DFT results

TlCuMnCl₆ (C2) by r²SCAN+U+rVV10 -> per-atom electron population of the occupied Tl(6s) states 1.9, DOS-weighted average of E − E_VBM over occupied Tl 6s states -3.08 eV, per-atom electron population of the occupied Tl(6p) states 0.7, per-atom electron population of the occupied Cu(3d) states 9.3, DOS-weighted average of E − E_VBM over occupied Cu 3d states -3.82 eV, per-atom electron population of the occupied Mn(3d) states 5.1
ScPt₂In (Cmcm) by r²SCAN -> per-atom electron population of the occupied In(5p) states 2.1, normalized first moment of the occupied In 5p projected density of states about E_F -3.55 eV
BaSrYCu4O8 (Amm2) by r²SCAN -> per-atom electron population of the occupied O(2p) states 5.1, normalized first moment of the occupied O 2p projected density of states about E_F -3.33 eV
AmGeF7 (P21) by r²SCAN -> per-atom electron population of the occupied Am(6d) states 0.9, DOS-weighted average of E − E_VBM over occupied Am 6d states -5.54 eV, per-atom electron population of the occupied Am(5f) states 6.1, DOS-weighted average of E − E_VBM over occupied Am 5f states -0.44 eV, per-atom electron population of the occupied Ge(4s) states 0.5, DOS-weighted average of E − E_VBM over occupied Ge 4s states -10.03 eV
SrGaMoO₅ (C2/c) by r²SCAN+U -> per-atom electron population of the occupied Ga(4s) states 0.5, DOS-weighted average of E − E_VBM over occupied Ga 4s states -7.16 eV, per-atom electron population of the occupied Ga(4p) states 0.8, DOS-weighted average of E − E_VBM over occupied Ga 4p states -4.92 eV, per-atom electron population of the occupied Mo(4d) states 3.5, DOS-weighted average of E − E_VBM over occupied Mo 4d states -4.87 eV
CaSbO(AsO4) (P212121) by r²SCAN -> per-atom electron population of the occupied As(4p) states 1.2, DOS-weighted average of E − E_VBM over occupied As 4p states -5.34 eV, per-atom electron population of the occupied O(2p) states 5.0, DOS-weighted average of E − E_VBM over occupied O 2p states -2.85 eV
SrLaAu₂ (P4/mmm) by r²SCAN -> per-atom electron population of the occupied La(5d) states 2.4, normalized first moment of the occupied La 5d projected density of states about E_F -2.23 eV, per-atom electron population of the occupied La(4f) states 0.2, normalized first moment of the occupied La 4f projected density of states about E_F -2.12 eV, per-atom electron population of the occupied Au(5d) states 9.7, normalized first moment of the occupied Au 5d projected density of states about E_F -4.72 eV
Ni₆PdCu₅ (Immm) by r²SCAN -> per-atom electron population of the occupied Ni(3d) states 8.9, normalized first moment of the occupied Ni 3d projected density of states about E_F -1.64 eV, per-atom electron population of the occupied Pd(4d) states 9.3, normalized first moment of the occupied Pd 4d projected density of states about E_F -3.69 eV, per-atom electron population of the occupied Cu(3d) states 9.7, normalized first moment of the occupied Cu 3d projected density of states about E_F -2.99 eV
CaSc₂Ru (P4/mmm) by r²SCAN -> per-atom electron population of the occupied Sc(3d) states 1.8, normalized first moment of the occupied Sc 3d projected density of states about E_F -1.71 eV, per-atom electron population of the occupied Ru(4d) states 7.5, normalized first moment of the occupied Ru 4d projected density of states about E_F -2.28 eV
NaPbGaF₆ (P312) by r²SCAN -> per-atom electron population of the occupied Pb(6s) states 1.9, DOS-weighted average of E − E_VBM over occupied Pb 6s states -4.17 eV, per-atom electron population of the occupied Pb(6p) states 0.6, DOS-weighted average of E − E_VBM over occupied Pb 6p states -3.22 eV, per-atom electron population of the occupied Ga(4s) states 0.4, DOS-weighted average of E − E_VBM over occupied Ga 4s states -5.84 eV
K₂NaGaAs₂ (Ibam) by r²SCAN+rVV10 -> per-atom electron population of the occupied K(3p) states 6.0, DOS-weighted average of E − E_VBM over occupied K 3p states -14.56 eV, per-atom electron population of the occupied Ga(4s) states 1.1, DOS-weighted average of E − E_VBM over occupied Ga 4s states -6.24 eV, per-atom electron population of the occupied Ga(4p) states 1.9, per-atom electron population of the occupied As(4s) states 1.6
V₂RhIr (Cmmm) by r²SCAN -> per-atom electron population of the occupied V(3d) states 3.8, normalized first moment of the occupied V 3d projected density of states about E_F -2.16 eV, per-atom electron population of the occupied Rh(4d) states 8.2, normalized first moment of the occupied Rh 4d projected density of states about E_F -3.25 eV, per-atom electron population of the occupied Ir(5d) states 7.9, normalized first moment of the occupied Ir 5d projected density of states about E_F -3.62 eV
Y₂Pd₆B (Fm3̄m) by r²SCAN -> per-atom electron population of the occupied Y(4d) states 1.9, normalized first moment of the occupied Y 4d projected density of states about E_F -3.68 eV, per-atom electron population of the occupied Pd(4d) states 9.3, normalized first moment of the occupied Pd 4d projected density of states about E_F -3.82 eV, per-atom electron population of the occupied B(2p) states 2.5, normalized first moment of the occupied B 2p projected density of states about E_F -4.74 eV
Ti2Co21B6 (Fm-3m) by r²SCAN -> per-atom electron population of the occupied Ti(3d) states 2.9, normalized first moment of the occupied Ti 3d projected density of states about E_F -2.44 eV, per-atom electron population of the occupied Co(3d) states 7.8, normalized first moment of the occupied Co 3d projected density of states about E_F -2.56 eV, per-atom electron population of the occupied B(2p) states 2.9, normalized first moment of the occupied B 2p projected density of states about E_F -4.66 eV
ZrTi₅Rh₆ (Cmmm) by r²SCAN -> per-atom electron population of the occupied Zr(4d) states 3.0, normalized first moment of the occupied Zr 4d projected density of states about E_F -2.76 eV, per-atom electron population of the occupied Ti(3d) states 2.8, normalized first moment of the occupied Ti 3d projected density of states about E_F -2.53 eV, per-atom electron population of the occupied Rh(4d) states 8.3, normalized first moment of the occupied Rh 4d projected density of states about E_F -3.34 eV
KCuSe₃ (C2/c) by r²SCAN+rVV10 -> per-atom electron population of the occupied K(3p) states 6.0, normalized first moment of the occupied K 3p projected density of states about E_F -13.96 eV, per-atom electron population of the occupied Cu(3d) states 9.6, normalized first moment of the occupied Cu 3d projected density of states about E_F -2.82 eV, per-atom electron population of the occupied Se(4p) states 4.5, normalized first moment of the occupied Se 4p projected density of states about E_F -3.22 eV